| Crystal | Space group | System | experiment | Theory | Remark | Result |
|---|---|---|---|---|---|---|
| SnNbS4 | P-3m1 | - | - | r²SCAN+rVV10 | doubtful: it includes the strain energy of another functional's geometry | E_form -0.9 eV/atom |
| ordered W0.25Mo0.75Te2 | Pmm2 | biaxially strained by +0.8% in the (010) plane | - | TASK | doubtful | effective mass of electrons 0.85 m_0 |
| Al4P3As | P-4m2 | +1.5% biaxial strain in the (001) plane | - | GFN1-xTB (tight binding) | - | average volume per atom 22 Å3/atom |
| MoTe2 (molybdenum(IV) telluride) | - | 2D sheet, biaxial in-plane strain ε = +6% | - | r²SCAN | - | electronic DOS in a window of about ±0.2 eV centered on the Fermi energy 0.325 states/eV per atom; strain energy 86.19 meV atom⁻¹; mean in-plane 2D stress (positive = tensile) 5.264 N/m |
| Co7Ti4Ge3Si3 | R3m | biaxially strained by -1% in the (0001) plane | - | DFT-LDA | doubtful: the average over energy may be far from the value at the Fermi level itself, and can even change the other way | electronic DOS in a window of about ±0.4 eV centered on the Fermi energy 0.738 states/eV per atom |
| PbTaSe2 | P-6m2 | [11-20] axis strained by -3%, remaining dimensions unchanged | - | GGA-PBE | doubtful | strain energy 8.986 meV atom⁻¹ |
| ordered AlSe0.5S0.5 | P-6m2 | - | - | PET-OMAD-S+D3(BJ) (machine-learned potential) | - | min. optical phonon freq. at Γ (imag. as negative) 34.09 cm^-1 |
| h-boron nitride | P6_3/mmc | - | bulk modulus 36.5 GPa (hexagonal) | rev-vdW-DF2 | - | bulk modulus K 139 GPa |
| TaZr2HfSi4 | Pmmm | - | - | GGA-PBE | doubtful: it includes the strain energy of another functional's geometry | E_form -0.4 eV/atom |
| cubic perovskite lead(II) titanate | - | input space group Pmmm, No. 47 | - | SevenNet-l3i5 (machine-learned potential) | - | total-energy difference E − E_Pm-3m 0.00 meV atom⁻¹ |
| CrHfO4 | P2_1/c | - | - | PBE+U | - | magnetic moment 0.3 μ_B/atom |
| Ta3Sb | Pm-3n | - | - | GGA-PBEsol | - | electronic DOS in a window of about ±0.2 eV centered on the Fermi energy 0.371 states/eV per atom |